r2SCAN meta-GGA predicts that SrPt₂B (P6₂22) has a color coordinate L* of 74, an a* (CIELAB colour) of 3, a CIELAB yellow-blue coordinate b* of 1 and a CIELAB chroma of 3. r2SCAN meta-GGA predicts that La₂IrPd₃Sb₄ (P-4m2) has a color coordinate L* of 74, an a* (CIELAB colour) of 0.00, a CIELAB yellow-blue coordinate b* of 4 and a CIELAB chroma of 4.